Computed values

We ran r2SCAN on a neutral oxygen vacancy (VO) (3-fold site) in magnesium cobalt copper oxide (MgCoCuO4) in Imma, #74 (supercell of 28 atoms) (remark: doubtful) and found that its net spin moment of the cell is 7.995 μB and its largest spin moment on one atom is 1.628 μB.
When neutral antisite copper on the gold sublattice (CuAu) (next to 2 Au and 10 Cu) in intermetallic Au3Cu7 in P-1, #2 (supercell size: 30 atoms, chemical potential limit: Cu-rich) is calculated with r2SCAN+SOC (remark: doubtful: it includes the strain energy of another functional's geometry), the formation energy is 0.1 eV.
We ran r2SCAN on substitutional rhodium on the silver site (RhAg) in chalcopyrite AgInTe2 (1 out of 10) and found that its net spin moment of the cell is 2 μB and its largest spin moment on one atom is 1.117 μB.
When intermetallic Rh4Pt5 in I4/mmm, #139 is calculated with r2SCAN+rVV10, the computed band gap is 0.0 eV.
When intermetallic TiIrAl2 in I-4m2, #119 is calculated with HSE06, the computed band gap is 0.0 eV.
When intermetallic MnNiCu2 in I4/mmm, #139 is calculated with HSE12s, the computed band gap is 0.0 eV.
We ran r2SCAN+rVV10 on substitutional nickel on the silver site (NiAg) (site 2 of 2) in Ag3PSe4 in Pmn21, #31 (1 out of 12) (remark: doubtful: it includes the strain energy of another functional's geometry) and found that its substitution energy is 0.3 eV.
When Ru substituting for Ir in IrN2 in P21/c (1 in 12) is calculated with r2SCAN, the substitution energy is 0.0 eV.
When the (10-10) surface of intermetallic Zr6VGa2 in P-62m, #189 (t_film = 19.6 Å) is calculated with r2SCAN, the work function is 3.5 eV.
We ran PET-MAD-S 1.6 (machine-learned potential) on Sr2Ag3GaAl4 in P-4m2 and found that its formation energy is -0.3 eV/atom.
When the (11-20) surface of Zr4CSb2As in P-3m1 (9.0 Å film) is calculated with HSE06, the work function is 4.1 eV.
We ran PBEsol on intermetallic Nb2MoAl in Ama2, #40 and found that its volume is 16 Å³/atom.